Computed values

trigonal Zn2Cd4SSe5 (P3m1) was studied in PBEsol+D3(BJ), where its conduction-band effective mass equals 0.08 m0.